unsupported (111) nanosheet comprising 5 cationic layers of orthorhombic Pca21-ZrO2, unpassivated film, in-plane lattice biaxially strained by +1.5%, c is the polar axis / r²SCAN+rVV10 (remark: not checked against measurements; includes the effect of the field from its faces' net charge) / (E_slab − N·E_bulk)/(2A), with E_bulk at the same strain as the slab 1.610 J m⁻² / formation energy from unstrained monoclinic (P21/c) bulk 524.9 meV per cation
slab model of the tetragonal Hf0.5Zr0.5O2 (001) surface (P42/nmc, free-standing, 6 cation layers), indexed on a 3.6 × 3.6 × 5.2 Å cell, Hf and Zr in alternate planes, in-plane lattice relaxed, with areas as cut, bare / PBEsol on r²SCAN+rVV10 geometries (remark: not checked against measurements; the film left that phase as it relaxed, and what it became depends on the search) / surface excess energy per unit area relative to the parent crystal, averaged over both sides 0.906 J m⁻² / ΔE vs. bulk monoclinic (P21/c) 348.2 meV per cation / vacuum-level difference ΔE_vac between the two sides (absolute value) 0.00 eV
a free-standing (111) film of 2 cation layers cut from polar orthorhombic (Pca21) HfO2, polar axis c, 1×2 cell, with 1 × (O²⁻ added on the positive face and O²⁻ taken off on the negative face) per 90 Å² cell, faces named by its polarization as cut / HSE06 on r²SCAN+rVV10 geometries (remark: not checked against measurements; the film left that phase as it relaxed, and what it became depends on the search) / surface excess energy per unit area relative to the parent crystal, averaged over both sides 1.182 J m⁻² / ΔE vs. bulk monoclinic (P21/c) 901.2 meV per cation / per-pair energy of adding charges to the surfaces of the bare film (negative means energetically favourable) -0.473 eV / E_vac(P+ face) − E_vac(P− face) -0.50 eV